Computed values

CoFe4 (space group Fmmm, #69), uniaxial strain ∥ [100]: +3% | DFT-PBEsol | largest Co–ligand distance in the first coordination shell: 2.428 angstrom | average lateral strain: -1.040 %
Co3RuSi8 (space group Cmmm, #65), under 10 GPa pressure | DFT-PBE | largest Co–ligand distance in the first coordination shell: 2.321 angstrom | relative volume change: -4.915 %
NbMoRuCo (space group Pmmm), +1% biaxial strain in the (100) plane | DFT-PBEsol | largest Co–ligand distance in the first coordination shell: 2.776 angstrom | ε⊥ (normal to the (100) plane): -1.201 %
CoAu2Ag (space group C2/m), +0.8% uniaxial strain along [100] | DFT-PBEsol | largest Co–ligand distance in the first coordination shell: 2.872 angstrom | average lateral strain: -0.307 %
CoNiW2 (space group Pmmm, #47), biaxial ε∥ = +0.75%, (001) plane | DFT-PBE | largest Co–ligand distance in the first coordination shell: 2.690 angstrom | ε⊥ (normal to the (001) plane): -0.447 %
Co4GeSi3 (space group P21, #4), under 5 GPa pressure | DFT-PBE | largest Co–ligand distance in the first coordination shell: 2.796 angstrom | relative volume change: -2.297 %
CoIrSi2 (space group P21, #4), biaxial ε∥ = +2.4%, (001) plane | DFT-PBEsol | largest Co–ligand distance in the first coordination shell: 2.944 angstrom | ε⊥ (normal to the (001) plane): -2.635 %
NbRuCo (space group Imma), +2% biaxial strain in the (100) plane | DFT-PBEsol | largest Co–ligand distance in the first coordination shell: 2.468 angstrom | ε⊥ (normal to the (100) plane): -1.733 %
Co12NbTi3 (space group Cmmm, #65), under 2.5 GPa pressure | DFT-PBEsol | largest Co–ligand distance in the first coordination shell: 2.515 angstrom | relative volume change: -0.987 %
CoFeMnNi (space group Pmm2, #25), biaxial ε∥ = +1.6%, (001) plane | DFT-PBEsol | largest Co–ligand distance in the first coordination shell: 2.484 angstrom | ε⊥ (normal to the (001) plane): -0.820 %
CoPt3Si4 (space group Pm, #6), biaxial ε∥ = +1%, (001) plane | DFT (r2SCAN) | largest Co–ligand distance in the first coordination shell: 2.882 angstrom | ε⊥ (normal to the (001) plane): -0.845 %
CoPW (space group Pnma, #62), uniaxial strain ∥ [010]: +1% | DFT (r2SCAN) | largest Co–ligand distance in the first coordination shell: 2.334 angstrom | average lateral strain: -0.302 %
CaCo2O4 (space group Cmcm, #63), biaxial ε∥ = -1.5%, (001) plane | DFT (LDA) | largest Co–ligand distance in the first coordination shell: 2.028 angstrom | ε⊥ (normal to the (001) plane): 1.417 %
Al2Co (space group Cmmm, #65), under 10 GPa pressure | DFT (LDA) | largest Co–ligand distance in the first coordination shell: 2.959 angstrom | relative volume change: -5.475 %
Co3Fe4Pt (space group Cmmm, #65) | DFT-PBE | largest Co–ligand distance in the first coordination shell: 2.491 angstrom
Co2CuRu (space group Imm2, #44), uniaxial strain ∥ [010]: -4.5% | DFT-PBEsol | largest Co–ligand distance in the first coordination shell: 2.587 angstrom | average lateral strain: 1.275 %